Within r²SCAN+rVV10, rhombohedral InBS$_{3}$ in R-3 is found to have a formation energy per atom of -0.55 eV per atom.
orthorhombic GeOsS in P2$_{1}$2$_{1}$2$_{1}$ was studied in r²SCAN+rVV10, where its formation energy per atom equals -0.33 eV per atom.